{"compound": "Ge(100)-(2×1), with one OH and one H on each dimer, and every OH on the same side of the row", "system": "reaction O-H* + BCl3 → O-BCl2* + HCl (first ligand exchange), 1.28 nm² cell", "method": "r2SCAN+rVV10", "remark": "not checked against measurements", "adsorption energy before reaction (negative if bound) [eV]": -1.45, "reaction energy (from the separated reactants to the separated products) [eV]": -0.78, "reaction energy (from the separated reactants to the adsorbed products, before desorption) [eV]": -1.04, "desorption energy of the gaseous product [eV]": 0.26}
{"compound": "cleavage of the Mo–O bond by the oxygen atom of NH2OH in a MoO2(OH)-OMoO2OH cluster representing MoO3 in water", "system": "3 additional explicit water molecules, 1 M etchant, pathway in which the metal first binds the incoming group", "method": "LC-ωPBE-D3(BJ)/SMD//B3LYP-D4", "remark": "this method missed its lab check; the change with temperature is unreliable; rough, as its top isn't a saddle; the metal has fewer neighbors than in many solids, so may react far more easily than its film; the metal may hold too few waters; ωB97M-V's barriers on metals are below measured ones; forms with a further bridge, which can be much lower, were left out", "log10 of the Eyring rate per bond in s⁻¹ (80 °C, 1 mol/L of etchant)": 6.3}
{"compound": "β-Ga2O3", "system": "V_Ga-H_i, charge -1, spin 1/2, on the Ga site with 4 O at a mean 1.84 Å, about Cs symmetry, nucleus: Ga with 6 O at 1.95 to 2.05 Å, part of the defect, 3.66 Å from the atom with the most spin", "method": "PBEsol on HSE06 geometries", "remark": "the isotropic part lacks core polarization", "isotropic ⁶⁹Ga hyperfine coupling a [MHz]": -10.8, "axial ⁶⁹Ga hyperfine coupling b (A∥ = a + 2b) [MHz]": 0.38}
{"compound": "amorphous In-Ga-Zn oxide (In:Ga:Zn = 1:2:1)", "system": "O atom (bonded to 1 In, 1 Ga and 1 Zn at 1.83 to 2.07 Å), defect-free, quenched sample 1", "method": "r²SCAN", "remark": "such values missed their lab check; a learned potential made the glass", "quadrupole coupling C_Q of ¹⁷O [MHz]": 4.40, "field-gradient asymmetry η": 0.73}
{"compound": "tetragonal P42/nmc Hf0.5Zr0.5O2 with Y substituting 6.25% of the cation sites and charge-compensating vacancies on 1.56% of the O sites", "system": "epitaxial constraint: polar phase (111), biaxial strain +2%, orientation of lowest energy for this phase, 1 SQS, Hf15Zr15Y2O63", "method": "LDA", "remark": "not checked against measurements; the tetragonal cell is distorted, and is tetragonal only on average", "shortest edge of the pseudocubic cell [Å]": 5.064, "middle edge of the pseudocubic cell [Å]": 5.080, "longest edge of the pseudocubic cell [Å]": 5.158}
{"compound": "CSi", "space_group": "P6_3mc", "system": "4H polytype, uniaxial strain perpendicular to (10-10), fixed lateral lattice parameters", "method": "PBEsol", "true tensile stress (at 1.2% tensile strain) [GPa]": 5.81, "true tensile stress (at 3% tensile strain) [GPa]": 14.0, "true tensile stress (at 6% tensile strain) [GPa]": 26.2, "true tensile stress (at 9% tensile strain) [GPa]": 36.4, "true tensile stress (at 12% tensile strain) [GPa]": 44.3, "true tensile stress (at 15% tensile strain) [GPa]": 49.7}
{"compound": "Cr-doped m-Hf0.5Zr0.5O2 (P21/c), 18.8 cat% Cr, with 4.69% compensating O vacancies", "system": "fully relaxed, single Hf13Zr13Cr6O61 SQS", "method": "r2SCAN+rVV10", "remark": "not checked against measurements; the atoms moved further after the cell was relaxed, which leaves some stress", "shortest edge of the pseudocubic cell [Å]": 5.090, "middle edge of the pseudocubic cell [Å]": 5.107, "longest edge of the pseudocubic cell [Å]": 5.264}
{"compound": "CaCdPb", "space_group": "P-62m", "system": "r2SCAN structure", "method": "HSE06", "ballistic conductance per area (across the (0001) plane) [×10¹⁵ S/m²]": 0.0974, "ballistic conductance per area (across the (10-10) plane) [×10¹⁵ S/m²]": 0.125, "ballistic conductance per area (across the (11-20) plane) [×10¹⁵ S/m²]": 0.125, "ballistic conductance per area (across the (10-11) plane) [×10¹⁵ S/m²]": 0.115}
{"compound": "non-crystalline silicon oxycarbide containing 9 atom % C but no H (simulation cell Si42C10O64)", "system": "one CO2 molecule", "method": "PBE0-D3(BJ) on r2SCAN+rVV10 geometries", "remark": "not checked against measurements; the glass is a bond-switching model; for the intact gas, which may also react with the glass", "solution energy at the lowest site (from the free gas, negative if bound, median over 5 cells) [eV]": -0.47}
{"compound": "gas-phase dissociative ionization e⁻ + TiCp(NMe2)3 → Ti(NMe2)3 + Cp⁺ + 2 e⁻", "method": "r2SCAN-D4//ωB97X-D3(BJ)", "remark": "not checked against measurements", "thermochemical threshold energy at 0 K [eV]": 11.56}
{"compound": "an interstitial O2 molecule in amorphous In-Ga-Zn oxide (In:Ga:Zn = 1:3:2)", "system": "charge -2, as a peroxide ion, with O bonded to Ga at 1.90 Å, Ga at 1.94 Å, and O bonded to Ga at 2.05 Å, Ga at 2.15 Å", "method": "r²SCAN", "remark": "a learned potential made the glass", "O-O bond length [Å]": 1.460, "highest harmonic wavenumber of the defect's atoms, with the host held [cm-1]": 909, "mean Bader charge of that O [e]": -0.71}
{"compound": "SiF(ads) on Mo(111)", "method": "rev-vdW-DF2", "remark": "some starts fell apart, so it may be short-lived", "shortest bond from adsorbate Si to surface Mo [Å]": 2.56, "F-Si bond length within the adsorbate [Å]": 1.65}
{"compound": "amorphous TiO2 with 4.1 OH per nm²", "system": "reaction O-H* + MoO2Cl2 → O-MoO2Cl* + HCl at a full inhibitor layer of acetylacetone (enol) (bound by Hacac + OH* → C5H7O2* + H2O; 2.0 per nm²), less one molecule per cell,, 1.46 nm² cell", "method": "ωB97M-V//r2SCAN+rVV10", "remark": "not checked against measurements; from a constrained structure, not a true saddle; one patch of a glass that a learned potential made", "transition-state energy (relative to the separated reactants) [eV]": -0.40, "activation barrier (from the adsorbed state) [eV]": 0.68, "shift of the transition-state energy by the inhibitor (inhibited less uninhibited surface, each at its best site) [eV]": 0.38}
{"compound": "OH-terminated amorphous Al2O3 (7.2 OH nm⁻²)", "system": "W atom (in C12H31N4W; bonded to 4 N, and to O of the surface) of reacted W(NtBu)2(NMe2)2 (turned into C12H31N4W (with H from the slab, on O)), adsorbed at an areal density of 0.45/nm²", "method": "r2SCAN ΔSCF on r2SCAN+rVV10 geometries", "remark": "its lab check passed, but had no case like this; one small patch, and a learned potential made the glass; the surface is metastable, as it has a lower form; its calibration, in a metal, may not carry over; other products may be lower; less sure for a transition metal in a compound", "core-level W 4f7/2 binding energy (from the vacuum level of the adsorbate-free surface, calibrated to one measured line) [eV]": 38.80}
{"compound": "a-InGaZnO (In:Ga:Zn = 5:1:6)", "system": "O atom (bonded to 1 In and 3 Zn; 3.11 Å from the defect) at an O vacancy (charge +2; the missing O was bonded to 4 In; nearest metals In at 1.7 Å, In at 2.1 Å, In at 2.3 Å, In at 2.5 Å and Zn at 3.2 Å)", "method": "LAK on r2SCAN geometries", "remark": "such values missed their lab check; a learned potential made the glass; includes a lasting rearrangement of the glass", "quadrupole coupling C_Q of ¹⁷O [MHz]": 3.55}
{"compound": "Ru(dmpd)2 adsorbed on Ru(0001) precovered with 7.5 NH per nm²", "system": "1.59 nm² cell, dmpd: 2,4-dimethylpentadienyl", "method": "rev-vdW-DF2", "longest Ru-C bond length within the adsorbate [Å]": 2.26, "longest C-C bond length within the adsorbate [Å]": 1.51}